Calculations on the reaction La(Me2amd)* + Cl* + H(Me2amd)(g) → La(Me2amd)2* + HCl(g) (Me2amd = N,N'-dimethylacetamidinate) at a top La atom (originally bonded to 8 Cl) on LaCl3(10-10) surface (1.96 nm² slab cell) with ωB97M-V//r2SCAN+rVV10 (remark: not checked against measurements) yield a ligand-uptake reaction energy of 0.52 eV.

Calculations on the reaction O-H* + AlMe3 → O-AlMe2* + CH4 (first ligand exchange) on hydroxylated monoclinic HfO2 (-111) with terminal OH, bridging OH and H2O densities of 2.3, 2.3 and 2.3 nm⁻² respectively (in-plane supercell area 1.31 nm²) with RPBE//r2SCAN+rVV10 (remark: not checked against measurements; other bonds change too) yield a reactant adsorption energy (negative if bound) of -0.23 eV.

Calculations on an ordered monolayer of the amine C6H7N (R-NH2 → RNH2*, R = phenyl) on bare β-Ga2O3(010) (1.46 molecules per nm², 1 per cell) with rev-vdW-DF2 yield a number of adsorbate–surface bonds averaged over the molecules of 1 per molecule and a bond distance between the adsorbate N and the surface Ga of 2.06 Å.

Calculations on a K(i) center in ordered ZnSe0.25S0.75 (space group P-43m, cubic) (ordered phase of the alloy, optimal growth conditions for incorporation, K chemical potential -1.4 eV relative to its elemental reference) with r2SCAN with HSE06 band edges (remark: a lower state may be missing; not checked against measurements) yield a ΔEf(q = +1) with the Fermi energy at the VBM of 1.75 eV and a formation energy ΔEf with the Fermi level at the center of the bandgap of 3.26 eV.

With RPBE//rev-vdW-DF2, we obtain for *CH3CH2I → *CH2CH2I + *H on CO*-precovered Mo(110), 10.7 CO* nm⁻² (slab cell with a surface area of 1.12 nm²) (remark: not checked against measurements) a ΔEr (each adsorbed species calculated separately) of 1.86 eV.

With HSE06 on r2SCAN+rVV10 geometries, we obtain for the 180° domain wall on (010) in polar orthorhombic (Pca21) Hf0.964La0.018Ta0.018O2 (with the tetragonal pattern reversed and the polar layers in register, which is locally Pbca, one random arrangement of 168 sites) (remark: not checked against measurements) an areal energy density of the domain wall of -11 mJ/m².

With HSE06 hybrid DFT, we obtain for the Ge(C)–S(C) complex in cubic diamond (C) (charge -1, spin 1/2, about Cs symmetry, nucleus: S with 3 C at 1.71 to 1.97 Å and 1 Ge at 1.98 Å, part of the defect, 1.97 Å from the atom with the most spin) (remark: the isotropic part lacks core polarization) a ³³S HFC tensor principal component (smallest in magnitude) of 93.6 MHz, a principal component of A(³³S) with the second-largest magnitude of 93.7 MHz and a ³³S principal hyperfine coupling constant of largest magnitude of 175 MHz.

Calculations on a C atom (in C5H7O2; bonded to H and 2 C) of reacted acetylacetone (enol) (split into C5H7O2 (on Si) and H (on Si)) on bare Si(111), with adatoms and rest atoms (2×2) (coverage 0.65 per nm²) with r2SCAN on r2SCAN+rVV10 geometries (remark: the real surface's full reconstruction is left out; other products may be lower; less sure, as electrons probably drifted into a level that the hole pulls down) yield an atoms-in-molecules (AIM) charge on C with the core vacancy present and its charge counted of -1.27 e and an adsorbate Bader electron gain in the core-hole state (overstates charge transfer) of 0.56.

Calculations on the iridium silicide IrSi (space group Pnma, orthorhombic) (MnP prototype, b < a < c setting, pure shear stress on (001) along [010], other strains free to relax) with GGA-PBEsol (remark: the same calculation in r2SCAN missed its lab check) yield an ideal shear strength (first maximum of the true stress) of 13.1 GPa.

With optB88-vdW//rev-vdW-DF2, we obtain for H2O* → OH* + H* on Ru(10-15) precovered with 0.6 cymene nm⁻² (1.69 nm² cell, cymene: p-cymene) (remark: not checked against measurements; the search may have missed a lower arrangement of the layer) a ΔEr (each adsorbed species calculated separately) of -0.87 eV.

Calculations on a C atom (in C7H19HfN2O; bonded to 3 H and N; 3.1 Å above the adsorbate-free surface's top heavy atom) of the adsorbed product of the step O-Hf(NEtMe)3* + MeOH → O-Hf(NEtMe)2(OMe)* + HNEtMe (earlier: Hf(NEtMe)4 binds at O-H and loses NEtMe as HNEtMe) on α-cristobalite SiO2(101) with 4.9 Q³ silanols/nm² (adsorbed at an areal density of 0.61/nm²) with r2SCAN ΔSCF on r2SCAN+rVV10 geometries (remark: not checked against measurements; the product may have lower forms) yield a C 1s binding-energy shift relative to gas-phase Hf(NEtMe)4 (C bonded to 3 H and N), averaged over 4 atoms of this kind of 0.31 eV, an initial-state part of the C 1s shift relative to C bonded to 3 H and N in gaseous Hf(NEtMe)4, a mean over 4 such atoms of 0.67 eV and a ΔEFS for C 1s relative to C bonded to 3 H and N in gaseous Hf(NEtMe)4, mean of 4 such atoms of -0.36 eV.

With r2SCAN meta-GGA, we obtain for an O atom (bonded to 2 In, 1 Ga and 1 Zn; 3.45 Å from the defect) at an O vacancy (charge 0; the missing O was bonded to 2 In, 1 Ga and 1 Zn; nearest metals Zn at 1.4 Å, In at 1.8 Å, In at 2.3 Å, Ga at 2.7 Å and Ga at 3.8 Å) in a-InGaZnO (In:Ga:Zn = 2:3:1) (remark: such values missed their lab check; a learned potential made the glass) a ¹⁷O quadrupolar coupling constant C_Q of 3.19 MHz and an EFG asymmetry parameter η of 0.39.

Calculations on an H atom (of a hydroxyl; nearest O at 0.974 and 1.87 Å; its O has In at 2.19 Å (which has 6 O), In at 2.20 Å (6 O), In at 2.34 Å (4 O)) at interstitial H (charge -1; as a hydroxyl; nearest metals In at 2.5 Å, Ga at 2.6 Å, In at 2.6 Å, In at 2.7 Å and In at 3.3 Å) in amorphous In-Ga oxide (In:Ga = 2:1) with r2SCAN meta-GGA (remark: such values missed their lab check, which had only other elements; a learned potential made the glass; metals trap two of the electrons, and in HSE06 such forms are almost never as stable as charge +1) yield a C_Q(²H) of 0.270 MHz and an EFG asymmetry parameter η of 0.04.

Calculations on the reaction Si-O + H2 → Si-H + H-O of one molecule with one Si-O bond in a-Hf2Si2O5N2 (attack at the Si of one SiO1N3 unit, 1.63 Å bond taken as typical, leaving O shared by 2 Si with a bridging angle of 132°) with transition-state theory on r2SCAN+rVV10 (remark: not checked against measurements; a learned potential made the glass; may be several orders of magnitude too high; the search is unsure in glasses with a metal; the highest of 2 saddles; rough, as the saddle's unstable mode wasn't resolved; the attacked bond doesn't fully break; a higher saddle may lie on the way; the search may have missed a lower form; no tunnelling or back reaction) yield a log10 rate coefficient (s⁻¹, molecule already at the bond, 25 °C) of -32.9 and a log10 of the reaction rate per bond in s⁻¹ at 25 °C, in equilibrium with the gas at 1 bar of -35.9.

Calculations on La on Sn's site in rutile SnO2 (space group P42/mnm) (charge -1, no free-carrier scattering, averaged over directions) with r2SCAN + T-matrix and Boltzmann transport (remark: this method missed its lab check on dopants that give free carriers; the defect's scattering is probably a little low) yield a defect density required to reduce the lattice thermal conductivity by 10% at 300 K of 1.5e+19 cm^-3 and a defect density required to reduce the lattice thermal conductivity by 50% at 300 K of 2.1e+20 cm^-3.

With DD-PBE0 on HSE06 geometries, we obtain for a Sc(Al) center in α-Al2O3 (charge +1, spin 1/2, about C1 symmetry, nucleus: O with 3 Al at 1.85 to 1.95 Å and 1 Sc at 2.04 Å, 2.49 Å from the atom with the most spin) an isotropic hyperfine interaction with the oxygen-17 nucleus of -8.28 MHz, a uniaxial hyperfine constant b of the oxygen-17 nucleus (A∥ = a + 2b) of -8.60 MHz, a nuclear quadrupole coupling constant of ¹⁷O of 1.96 MHz and a Voronoi atomic spin population ρ of 0.046 electrons.

With GGA-PBEsol, we obtain for holmium-doped HfO2 in the polar Pca2_1 phase, Ho on 12.5% of cation sites with compensating V_O on 3.12% of O sites (mechanically free, single Hf28Ho4O62 SQS, monodomain, long axis as 1, polarization as 3, sign of P taken from the fluorite reference) (remark: not checked against measurements) an elastic modulus C11 of 329 GPa, an elastic modulus C22 of 371 GPa, an elastic modulus C33 of 374 GPa, an elastic modulus C23 of 130 GPa, an elastic modulus C13 of 113 GPa and an elastic modulus C12 of 144 GPa.

Calculations on thermal ALD of W on W(110) from WO2Cl2, then (CH3)3CNH2 (doses: 10 Pa for 2 s then 100 Pa for 10 s, with 5 s purges) with a mean-field microkinetic model on optB88-vdW//rev-vdW-DF2 (worse than guessing on published processes) (remark: this model missed its lab check; saturation is unsure, as dense layers rebuild the surface; no growth of W; that may be false, as this functional puts deposition too far uphill) yield a net growth per cycle (GPC) of W at 100 °C of 0.00 atoms/nm², a net growth per cycle (GPC) of W at 200 °C of 0.00 atoms/nm², a net growth per cycle (GPC) of W at 300 °C of 0.00 atoms/nm² and a net growth per cycle (GPC) of W at 400 °C of 0.00 atoms/nm².

With r2SCAN+rVV10, we obtain for an unsupported 4-cation-layer slab model of the (100) surface of cubic fluorite CeO2 (Fm-3m) (clean slab) (remark: the same calculation in HSE06 missed its lab check; the k-mesh can miss a band edge) an E_vac − E_VBM(bulk) averaged over both surfaces of 7.54 eV.

Calculations on a C atom (in CH3O; bonded to 3 H and O) of the adsorbed product of the step OH* + MeOH → OMe* + H2O on hydroxylated wurtzite ZnO(0001) (5.6 bridging OH/nm²) (adsorbed at an areal density of 0.92/nm²) with r2SCAN on r2SCAN+rVV10 geometries (remark: the slab has an unscreened polarization field; the product may have lower forms) yield a Bader charge on C in the ground state of 0.60 e, an atoms-in-molecules (AIM) charge on C with the core vacancy present and its charge counted of -0.54 e and an adsorbate Bader electron gain in the core-hole state (overstates charge transfer) of 0.19.

With RPBE at r2SCAN's lattice, we obtain for the S(N)–Zn(Ga) complex in hexagonal GaN (defect charge 0, Cs point symmetry) a mean S–Ga distance (defect S to 3 Ga neighbours) of 2.233 Å.

With r2SCAN+rVV10, we obtain for the Mo(110)/wz-Al0.67Sc0.33N(0001)/Mo(110) heterostructure under short-circuit conditions (8 cation planes thick, ordered alloy with zigzag chains of the rarer cation, bcc Mo strained to fit the film, abrupt single-domain model, with Al in place of all the outermost cations at its top interface, polarized toward the top interface, planes counted from the interface that the polarization points away from) (remark: not checked against measurements) a layer-projected DOS at the Fermi energy, cation layer 1 of 0.040 per eV per cation, a layer-projected DOS at the Fermi energy, cation layer 2 of 0.0045 per eV per cation, a layer-projected DOS at the Fermi energy, cation layer 3 of 0.00059 per eV per cation, a layer-projected DOS at the Fermi energy, cation layer 4 of 9.5e-05 per eV per cation, a layer-projected DOS at the Fermi energy, cation layer 5 of 0.00024 per eV per cation and a layer-projected DOS at the Fermi energy, cation layer 6 of 0.0012 per eV per cation.

Calculations on layered hexagonal GaN alloyed with Li and Ti (8.33% and 16.7% of the cation sublattice, respectively), flat layers imposed (σ = 0, single SQS configuration, Ga36Ti8Li4N48) with HSE06 on r2SCAN+rVV10 geometries (remark: not checked against measurements) yield a ΔE vs. wurtzite (B4) of 294.6 meV per formula unit.

With optB88-vdW on rev-vdW-DF2 geometries, we obtain for an ordered monolayer of the phosphonic acid C12H11O3P (R-PO(OH)2 → RPO3H* + ½ H2, R = biphenyl-4-yl) on bare RuAl(110) surface (3.99 × 10¹⁴ molecules/cm², 2 per cell) (remark: not checked against measurements; r2SCAN+rVV10's magnetism here may be an artefact) an energy change per molecule on reaction of the gas with the uncoated surface (negative if energy is released) of -2.88 eV.